Computed values

DFT (PBEsol) gives Mn3Co5 [Pmm2, orthorhombic] ((001)-plane biaxial strain: +4.5%) (remark: doubtful) a cell parameter a of 2.528 Å, a lattice constant b of 8.117 Å, a c-axis length of 4.142 Å, a crystallographic density Dx of 8.975 g/cm3, a mean nearest-neighbour (NN) spacing of 2.422 Å and a shortest Co–X distance (X in the first shell) of 2.421 Å.
DFT (r2SCAN) gives CaTiP2O8 [C2/m, monoclinic] ((100)-plane biaxial strain: +1.2%) a cell parameter a of 7.923 Å, a lattice constant b of 5.293 Å, a c-axis length of 7.090 Å, a crystallographic density Dx of 3.105 g/cm3, a mean nearest-neighbour (NN) spacing of 1.628 Å and a shortest P–X distance (X in the first shell) of 1.499 Å.